DFT results

| crystal | space group | system | functional | result |
|---|---|---|---|---|
| ordered GaTe0.5S0.5 | R3m | -1% uniaxial strain along [1-100] | HSE06+D3 | length of lattice vector a 3.827 Å; length of lattice vector c 24.69 Å; calculated density 4.729 g/cm3; nearest-neighbor distance averaged over all atoms 2.459 Å; shortest center-to-vertex distance in the Ga coordination polyhedron 2.401 Å; distance from Ga to its farthest first-shell neighbor 2.600 Å |
| Na2CaGe | Fm-3m | - | PBEsol | lowest optical phonon frequency at Γ (imaginary shown as negative) 82.38 cm⁻¹ |
| C2H10BN | P21/c | - | r2SCAN+D3(BJ) | average electron effective mass 1.53 m₀ |
| NiNb4 | C2/m | - | r2SCAN | atomic volume 16.5 A^3/atom |